Calculated properties

Task: estimate the DFT-r2SCAN result for MgCoIrSn (space group F-43m).
Answer: 3d orbital population per Co atom (occupied states) 8.0, occupied Co 3d band center relative to the Fermi level -1.81 eV, 5d orbital population per Ir atom (occupied states) 8.5, occupied Ir 5d band center relative to the Fermi level -2.71 eV, 5s orbital population per Sn atom (occupied states) 1.4 and occupied Sn 5s band center relative to the Fermi level -8.72 eV

Q: What does DFT-r2SCAN give for GaCu2Se2S (space group Cc)?
A: The occupied Se 4p band center relative to the Fermi level is -3.38 eV, the 3p orbital population per S atom (occupied states) is 4.8 and the occupied S 3p band center relative to the Fermi level is -3.83 eV.

Task: estimate the DFT-r2SCAN result for BaF3 (space group R-3m).
Answer: electron effective mass along the c axis 8.5 m₀

Q: What does r2SCAN+U give for CaMnTi2O6 (space group P42mc)?
A: The bandgap pressure coefficient αP is -36.5 meV/GPa, the computed ∂Eg/∂(ln V) is 6.73 eV, the computed rate of change of the minimum vertical gap with the natural logarithm of volume is 6.94 eV, the d ln M/d ln V is 0.08 and the bulk modulus −V(∂P/∂V) is 184 GPa.

Task: estimate the DFT-r2SCAN result for Ga3AgBa2 (space group Fmmm).
Answer: 5d-projected local density of states at the Fermi level per eV per barium atom 0.51, 4d-projected local density of states at the Fermi level per eV per silver atom 0.047, 4s-projected local density of states at the Fermi level per eV per gallium atom 0.027 and 4p-projected local density of states at the Fermi level per eV per gallium atom 0.64

Task: estimate the DFT-r2SCAN result for AlPdTi (space group P63/mmc).
Answer: net magnetization 0.0 μ_B/atom

Task: estimate the DFT-HSE06 result for ScInS3 (space group P21/m).
Answer: computed energy gap 2.8 eV

Q: What does DFT-HSE06 give for Na2ZnBe2O4 (space group C2/m)?
A: The computed energy gap is 4.2 eV.

Task: estimate the r2SCAN+rVV10 result for C8H9BrOS (space group P-1).
Answer: [1−10] hole mass 0.87 m₀

Task: estimate the DFT-r2SCAN result for Ba2Zn4Sn3Bi (space group P-4m2) (remark: metallic, and in good metals electrons carry most of the heat).
Answer: bulk-to-shear modulus ratio 1.87, longitudinal acoustic velocity 3.49 km/s, speed of sound (transverse waves) 1.95 km/s, vm 2.17 km/s, Debye temp. 217 K and minimal lattice thermal conductivity (k_min) 0.46 W/m·K

Q: What does r2SCAN+rVV10 give for Sr(OH)2·H2O (space group Pmc21)?
A: The B0 is 54 GPa.

Task: estimate the DFT-r2SCAN result for Be2Si2As3P (space group C2).
Answer: 3p orbital population per Si atom (occupied states) 2.4, 4s orbital population per As atom (occupied states) 1.4, barycentre of the filled part of the As 4s band referenced to the valence band edge Ev -11.17 eV, 4p orbital population per As atom (occupied states) 3.6, barycentre of the filled part of the As 4p band referenced to the valence band edge Ev -3.20 eV and 3p orbital population per P atom (occupied states) 3.6

Q: What does DFT-r2SCAN give for RhInF6 (space group R-3)?
A: The Rh–F nearest-neighbor distance is 1.98 Å and the In–F nearest-neighbor distance is 2.08 Å.

Q: What does DFT-r2SCAN give for V3Si2 (space group P4/mbm)?
A: The optical reflectivity R at 450 nm is 49 %, the optical reflectivity R at 550 nm is 52 %, the optical reflectivity R at 633 nm is 54 % and the optical reflectivity R at 650 nm is 55 %.

Task: estimate the r2SCAN+rVV10 result for C11H12Br2N2Pd (space group P-1).
Answer: mean atoms-in-molecules (AIM) basin volume for N 11.6 Å3, mean atoms-in-molecules (AIM) basin volume for H 6.0 Å3, mean atoms-in-molecules (AIM) basin volume for Pd 21.3 Å3, mean atoms-in-molecules (AIM) basin volume for C 10.7 Å3 and mean atoms-in-molecules (AIM) basin volume for Br 37.4 Å3

Q: What does DFT-HSE06 give for TaTe2 (space group Fmm2)?
A: The largest absolute integrated magnetization in any Ta atomic sphere is 0.53 Bohr magnetons.